First-principles data

| Compound | System | Functional | Remark | Result |
|---|---|---|---|---|
| Si(100)(2×1)-H, one H atop each dimer atom | etch step H2O2(g) → H2O (near the surface, with no covalent bond to it) + O (on a further Si and a further Si), with the surface's Si-Si parted (the first reaction of H2O2 near the Si-Ge back bond of (*Ge)2(*GeH)SiH; Ge in place of three of the site's Si neighbours), cell area 1.18 nm² | HSE06-D3(BJ)//r²SCAN+rVV10 | not checked against measurements | initial-state adsorption energy E_ads (negative values indicate binding) -0.26 eV; E(product) − E(separated reactants) -4.77 eV |
| otherwise H-covered Si(110) | reaction SiH3CH3(g) → SiH2CH3* + H* (dissociative adsorption) at two bonded surface atoms (bare Ge and bare Ge), 1.25 nm² cell | RPBE//r²SCAN+rVV10 | not checked against measurements | binding energy before reaction (negative if bound) 0.18 eV; energy of the product relative to the separated reactants -0.88 eV |
| fluorinated β-Ga₂O₃(010), θ(F) = 11.6 nm⁻² | ligand transfer F* + GeCl4 → Cl* + GeFCl3, which hands Cl to a top Ga atom (originally bonded to 3 F and 2 O), cell area 1.37 nm² | rev-vdW-DF2//r²SCAN+rVV10 | not checked against measurements; the surface is metastable, as it has a lower form | initial-state adsorption energy E_ads (negative values indicate binding) -0.61 eV; reaction energy from the separated reactants to the adsorbed products, before desorption -0.35 eV |
| bare α-quartz SiO2(0001), closed by siloxane bridges | reaction SiMe3(NMe2) → SiMe3* + NMe2* (dissociative adsorption), 1.44 nm² cell | RPBE//r²SCAN+rVV10 | not checked against measurements | binding energy before reaction (negative if bound) 0.37 eV |
| otherwise H-covered 4H-SiC(000-1) with bilayer steps | reaction SiCl4(g) → SiCl3* + Cl* (dissociative adsorption; SiCl3 goes to the C atom and Cl to the Si atom) at an atom of a step's edge and a top atom bonded to it (bare Si and bare C), 2.62 nm² cell | r²SCAN+rVV10 | not checked against measurements | binding energy before reaction (negative if bound) -0.41 eV; energy of the product relative to the separated reactants -3.34 eV |
| (0001) surface of β-Si₃N₄ terminated by OH (6.0 nm⁻²) and NH (6.0 nm⁻²) | etch step (*N)SiF3 + HF(g) → *NH + SiF4(g) (HF breaking the last Si-N back bond; once the site has reacted with 2 HF), in-plane cell area of 1.50 nm² | HSE06-D3(BJ)//r²SCAN+rVV10 with a CCSD(T) cluster correction | not checked against measurements; the reference surface relaxed to a lower form; the surface is metastable, as it has a lower form | binding energy of the reactant to the surface (negative if bound) -0.60 eV; energy of the separated products relative to the separated reactants -0.75 eV; reaction energy from separated reactants to adsorbed products -0.99 eV; desorption energy E_des of the volatile product 0.24 eV |
| H/Ge(110) surface, H-covered everywhere but the reaction site | reaction SbH3(g) → SbH2* + H* (dissociative adsorption) at two bonded surface atoms (bare Ge and bare Ge), surface supercell of 1.36 nm² | HSE06-D3(BJ)//r²SCAN+rVV10 | not checked against measurements | binding energy before reaction (negative if bound) -0.91 eV; energy of the product relative to the separated reactants -2.27 eV |
| uncovered monoclinic HfO₂ (1̄11) | etch step CH3F(g) → CH3 (on 1 O) + F (on 1 Hf) (CH3F breaking its C-F bond), cell area 1.31 nm² | ωB97M-V//r²SCAN+rVV10 | not checked against measurements | initial-state adsorption energy E_ads (negative values indicate binding) -0.80 eV; E(product) − E(separated reactants) -2.11 eV |
| fluorinated α-Al2O3(0001), with 15.3 F per nm² | ligand transfer F* + Al(CH3)3 → CH3* + AlF(CH3)2, which hands CH3 to a top Al atom (originally bonded to 3 O and 3 F), 1.37 nm² cell | r²SCAN+rVV10 | not checked against measurements | initial-state adsorption energy E_ads (negative values indicate binding) -0.40 eV; energy change of reaction at infinite separation of reactants and products, using the lowest-energy form of the surface found 0.85 eV |